Calculated properties

yavapaiite-type BaMoP$_{2}$O$_{8}$, bands: r2scan, kelvin: 1200 by r2SCAN+DMFT on the frontier bands at 1200 K -> instantaneous local moment along one axis by DMFT on the frontier bands 1.97 μB
MgMo2O4 [Fd-3m], bands: r2scan, kelvin: 600 by r2SCAN+DMFT on the frontier bands at 600 K -> instantaneous local moment along one axis by DMFT on the frontier bands 2.92 μB